First-principles data

| crystal | space group | functional | result |
|---|---|---|---|
| orthorhombic InAg3Sr | Imma | r2SCAN | imaginary part of the dielectric constant due to interband transitions at 0.5 eV 108; imaginary part of the dielectric constant due to interband transitions at 0.75 eV 63; imaginary part of the dielectric constant due to interband transitions at 1 eV 28; imaginary part of the dielectric constant due to interband transitions at 1.25 eV 21; imaginary part of the dielectric constant due to interband transitions at 1.5 eV 15; imaginary part of the dielectric constant due to interband transitions at 2 eV 8.4 |
| orthorhombic AgPd4Fe | Pmmm | r2SCAN | Vzz at the Fe nucleus -1.06 ×10²¹ V/m²; asymmetry parameter η of the Fe EFG tensor 0.35; Vzz at the Ag nucleus 0.81 ×10²¹ V/m²; asymmetry parameter η of the Ag EFG tensor 0.42 |